Simulation summary

Calculations on B₅N₄P [#82] with LDA (remark: doubtful) yield an electron effective mass of 0.36 mₑ.
With vdW-DF-C09, we obtain for zinc cadmium tantalum nitride (ZnCdTaN₃) [#12] an electron effective mass of 0.59 mₑ.
Calculations on scandium molybdenum oxide (Sc₂MoO₆) [#136] with PBEsol (remark: doubtful: two programs disagree under PBEsol) yield an electron effective mass of 4.14 mₑ.
Calculations on ZnAl₂SiAs₄ [#121] with r2SCAN (remark: doubtful) yield an electron effective mass of 0.35 mₑ.
With optPBE-vdW, we obtain for SnGeSi₄ [#119] an electron effective mass of 0.29 mₑ.
With BEEF-vdW, we obtain for BiSbSi₂O₇ [#5] an electron effective mass of 0.79 mₑ.
With r2SCAN+rVV10, we obtain for sodium lithium telluride (NaLiTe) [#129] an electron effective mass of 0.45 mₑ.
With r2SCAN+rVV10, we obtain for RhPCl2 [P3m1] an electron effective mass of 0.62 mₑ.
With HSE06+D3, we obtain for an isolated sheet of ZrOTe [#129] (2 ML) an electron effective mass of 0.95 mₑ.
With r2SCAN, we obtain for Y₂VAsO₈ [#119] an electron effective mass of 2.19 mₑ.
With LAK, we obtain for Li₂SnS₂Se [#36] (remark: doubtful) an electron effective mass of 0.54 mₑ.
Calculations on Li₂CdSiTe₄ [#121] with r2SCAN (remark: doubtful) yield an electron effective mass of 0.26 mₑ.
Calculations on an isolated sheet of SrBiSe₂F [#129] (2 ML) with rVV10 yield an electron effective mass of 0.11 mₑ.
Calculations on Cs2KRhCl6 [Fm-3m] with SG4 yield an electron effective mass of 0.91 mₑ.
With HSE06, we obtain for Ba₂GeO₂Te₂ [#11] an electron effective mass of 0.24 mₑ.
Calculations on an isolated sheet of zirconium selenide (ZrSe₂) [#186] (2 ML) with r2SCAN+D3(BJ) yield an electron effective mass of 0.40 mₑ.